Computed values

crystal, system, theory, remark, "common logarithm of the net per-site reaction rate in s⁻¹ at 150 °C, competition from other reactions ignored", "common logarithm of the net per-site reaction rate in s⁻¹ at 250 °C, competition from other reactions ignored", "common logarithm of the net per-site reaction rate in s⁻¹ at 350 °C, competition from other reactions ignored"
OH-terminated amorphous SiO₂ (4.1 OH nm⁻²), "reaction O-H* + HfCp2Me2 → O-Hf(C5H5)2Me* + CH4 (HfCp2Me2 = bis(cyclopentadienyl)dimethylhafnium) at a full inhibitor layer of acetic acid (bound by AcOH + OH* → C2H3O2* + H2O; 3.4 per nm²), 1.45 nm² cell, gas at 10 Pa", transition-state theory on ωB97M-V//r2SCAN+rVV10, not checked against measurements; a spectator ligand has slipped on or left its metal; one patch of a glass that a learned potential made; the slab has a lower form; with estimated vibrations, -12.3, -10.3, -8.9